[r²SCAN] asymmetric 67° (-4 7 -1)/(1 -6 13) GB in C11b-MoSi2 (remark: not checked against measurements): EGB = 2.18 J/m²
[RPBE] Σ3 (44-5)/(-2-27)[1-10] asymmetric tilt grain boundary in fcc Al (remark: the same calculation in r2SCAN missed its lab check): EGB = 0.375 J/m²
[PBEsol] the (103) twin boundary in monoclinic HfO2 (remark: not checked against measurements; a lower structure may exist; may depend on the cell's size): EGB = 1.519 J/m²
[r²SCAN] the Σ67 (337)[1-10] symmetric tilt grain boundary in diamond-cubic Si (remark: not checked against measurements; a lower structure may exist; may depend on the cell's size): EGB = 0.634 J/m², ΔV/A = 0.40 Å
[PBEsol] fcc Rh with a Σ19 (331)[1-10] symmetric tilt grain boundary (remark: the same calculation in r2SCAN missed its lab check): EGB = 1.444 J/m²
[RPBE] Σ61 (11 1 0)[001] symmetric tilt grain boundary in bcc Ta (remark: the same calculation in r2SCAN missed its lab check): EGB = 0.867 J/m²
[PBEsol] Σ19 (331)[1-10] symmetric tilt grain boundary in rock-salt MgO (remark: not checked against measurements): EGB = 2.135 J/m²
[PBEsol] asymmetric 46.4° grain boundary (12 -11 5)/(16 -3 -5) (Σ29) in CsCl-type NiAl (remark: not checked against measurements): EGB = 1.2 J/m²
[RPBE] Σ55 (9-52)[11-2] symmetric tilt grain boundary in fcc Ir (remark: the same calculation in r2SCAN missed its lab check): EGB = 1.716 J/m²
[PBEsol] asymmetric tilt boundary between (-9 16 -7) and (-1 1 0) planes of two fcc Cu grains rotated by 25.9° about [111] (remark: not checked against measurements): EGB = 1.03 J/m²
[r²SCAN] Σ89 (994)[1-10] symmetric tilt grain boundary in bcc Mo (remark: this method missed its lab check): EGB = 2.277 J/m², ΔV/A = 0.26 Å
[RPBE] (211) twin in MnP-type NiSi (remark: not checked against measurements): EGB = 0.580 J/m²
[PBEsol] the asymmetric 48.2° grain boundary (5 -7 1)/(-1 -1 1) (Σ15) in fluorite CoSi2 (remark: not checked against measurements): EGB = 1.04 J/m²
[r²SCAN] asymmetric 40.5° grain boundary (5 -14 3)/(-5 -13 6) (Σ23) in CsCl-type RhAl (remark: not checked against measurements): EGB = 1.72 J/m²
[r²SCAN] the asymmetric 90° grain boundary (1 0 0)/(0 1 0) in δ-Ni2Si (remark: not checked against measurements): EGB = 0.98 J/m²
[r²SCAN] Σ3 (441)‖(225)[1-10] asymmetric tilt grain boundary in CsCl-type RuAl (remark: not checked against measurements): EGB = 1.569 J/m², ΔV/A = 0.38 Å